Computed values

Q: What does HSEsol give for GaInS<sub>6</sub>Sc<sub>2</sub> (No. 146)?
A: The calculated VBM–CBM gap is 1.88 eV.

Task: estimate the PET-OMat-S (machine-learned potential) result for CoSi<sub>2</sub>Ta (No. 47).
Answer: minimum optical phonon frequency ω<sub>min</sub> at the Γ point (imaginary modes negative) -97.03 cm^-1

Q: What does PBE give for hcp Mg (P63/mmc)?
A: The electronic DOS in a window of about ±0.2 eV centered on the Fermi energy is 0.427 states/eV per atom.

Task: estimate the PBE result for Cd<sub>2</sub>S<sub>3</sub>SeZn<sub>2</sub> (No. 156) (remark: doubtful).
Answer: static dielectric constant ε<sub>0</sub> 10.3